Calculated properties

- Ba2LaSbO6 [C2/m]: r2SCAN with spin–orbit coupling r2SCAN gap with the coupling 4.80 eV
- Ru3(CO)6Cl6·8H2O [P-1]: r2SCAN with spin–orbit coupling r2SCAN gap with the coupling 0.92 eV
- Rb2TlMgF5 [Immm]: r2SCAN with spin–orbit coupling r2SCAN gap with the coupling 4.57 eV
- Rb2AuI5 [I4mm]: r2SCAN with spin–orbit coupling r2SCAN gap with the coupling 0.49 eV
- KLiSnF6 [P-31c]: r2SCAN with spin–orbit coupling r2SCAN gap with the coupling 6.62 eV
- K2Mg(SO4)2·2H2O [P-1]: r2SCAN with spin–orbit coupling r2SCAN gap with the coupling 6.14 eV
- Cs2BeTiS4 [Fddd]: r2SCAN with spin–orbit coupling r2SCAN gap with the coupling 2.42 eV
- Rb10O3Br4 [I4/mmm]: r2SCAN with spin–orbit coupling r2SCAN gap with the coupling 0.91 eV
- K2BiF5 [Pnma]: r2SCAN with spin–orbit coupling r2SCAN gap with the coupling 4.61 eV
- Li2CaGeSe4 [I-42m]: r2SCAN with spin–orbit coupling r2SCAN gap with the coupling 1.56 eV
- TlHP2O6 [P-1]: r2SCAN with spin–orbit coupling r2SCAN gap with the coupling 4.60 eV
- CsLiRe2O8 [P-3m1]: r2SCAN with spin–orbit coupling r2SCAN gap with the coupling 4.69 eV